Calculated properties

When titanium nitride is calculated with r2SCAN, the density of states within about 0.4 eV of the Fermi energy is 0.425 states/eV per atom. When the (0 1 0) face of orthorhombic SnSiO<sub>4</sub> (Cmmm) (13.0 Å film) is calculated with r2SCAN, the electron affinity χ is 5.31 eV. When trigonal NiTeSe (P3m1) is calculated with r2SCAN, the formation energy from the elements is -0.27 eV per atom. When zinc selenide is calculated with r2SCAN, the computed minimum direct energy gap is 1.953 eV. When ZnSe (F-43m) is measured, the band gap is 2.6 eV (300 K). When the (1 1 0) face of cubic cobalt nickel silicide CoNiSi (F-43m) (9.5 Å film) is calculated with PBEsol, the density of states within about 0.2 eV of the Fermi energy is 1.579 states/eV per atom, the spin polarization ratio near the Fermi energy is -62.97 % and the maximum local spin moment is 1.575 μB. When the (11-20) surface of MgZn2Te3 (P3m1) (8.7 Å film) is calculated with PBE, the electron affinity χ is 3.30 eV. When a sheet of Ga<sub>3</sub>TeSe<sub>2</sub> is calculated with r2SCAN (remark: doubtful: it includes the strain energy of another functional's geometry), the formation energy from the elements is -0.59 eV per atom. We ran HSE06@PBE on wurtzite aluminum antimonide and found that its computed energy gap is 1.58 eV. As measured, AlSb (phase not stated) has a band gap of 1.6 eV (indirect, conduction minimum at X). We ran PBEsol on tetragonal W<sub>2</sub>S<sub>5</sub>O (I4/mmm) and found that its mean atomic volume is 22.7 Å³ per atom. When the (0001) face of trigonal Pt<sub>2</sub>Ga<sub>3</sub> intermetallic (P-3m1) (10.4 Å film) is calculated with PBEsol, the average nearest-neighbour interatomic distance is 2.562 Å, the vertical distance between the film's topmost and bottommost nuclei is 8.795 Å and the shortest nearest-neighbor distance is 2.519 Å. When the (1 1 0) face of orthorhombic Li<sub>7</sub>Sn<sub>2</sub> intermetallic (Cmmm) (11.9 Å film) is calculated with PBEsol (remark: doubtful), the density of states within about 0.2 eV of the Fermi energy is 0.354 states/eV per atom. When monoclinic AlGa<sub>3</sub>B<sub>2</sub>P<sub>6</sub> (Pm) is calculated with PBE, the mean atomic volume is 17.5 Å³ per atom. We ran PBE on Zn substituting for Cu in Cu (Fm-3m) (1 in 27) and found that its energy of substitution is -0.16 eV. When tetragonal cadmium zinc sulfide CdZn<sub>2</sub>S<sub>3</sub> (I-4m2) is calculated with PBE, the computed largest eigenvalue gap in the neighborhood of the Fermi level is 1.845 eV and the computed energy gap between occupied and unoccupied states is 1.845 eV. We ran r2SCAN on IrPtO4 (Pmmm) and found that its density of states within about 0.4 eV of the Fermi energy is 0.461 states/eV per atom. When the (010) surface of Si2N2O (Cmc21) (5.5 Å film) is calculated with PBEsol (remark: doubtful: it includes the strain energy of another functional's geometry), the surface energy per unit area is 2.13 J/m². When the (100) surface of Ti2GeSi3 (C2) (4.2 Å film) is calculated with PBE, the average nearest-neighbour interatomic distance is 2.468 Å, the vertical distance between the film's topmost and bottommost nuclei is 2.535 Å and the shortest nearest-neighbor distance is 2.418 Å. When the (1 1 0) face of Heusler LiAg<sub>2</sub>In (Fm-3m) (9.4 Å film) is calculated with r2SCAN, the density of states within about 0.2 eV of the Fermi energy is 0.310 states/eV per atom. When a neutral Si vacancy in TiTaSi2 (P-6m2) (36-atom cell, from the pure elements) is calculated with r2SCAN+D3(BJ) (remark: doubtful: it includes the strain energy of another functional's geometry), the formation enthalpy is 1.73 eV. When Br substituting for Te (site 7 of 8) in monoclinic molybdenum tungsten telluride MoW<sub>3</sub>Te<sub>8</sub> (Pm) (12.5% Br) is calculated with r2SCAN+rVV10, the density of states within about 0.4 eV of the Fermi energy is 0.247 states/eV per atom. We ran PBE on the (1 1 0) face of cubic niobium carbide (F-43m) (3.4 Å film) and found that its average nearest-neighbour interatomic distance is 2.010 Å, its vertical distance between the film's topmost and bottommost nuclei is 1.737 Å and its shortest nearest-neighbor distance is 2.010 Å. When the (11-20) face of rhombohedral lithium niobate (R3c) (10.3 Å film) is calculated with HSE06@PBE, the valence band maximum below the vacuum level is 8.13 eV. We ran PBE on the (11-20) surface of rhombohedral Bi (R-3m) (6.9 Å film) and found that its valence band maximum below the vacuum level is 4.44 eV. We ran r2SCAN on the (0 0 1) face of silver (8.1 Å film) and found that its surface energy per unit area is 1.00 J/m². In experiments on Ag (Fm-3m), the mean surface energy is 1.14 J/m² (crystal-vapor).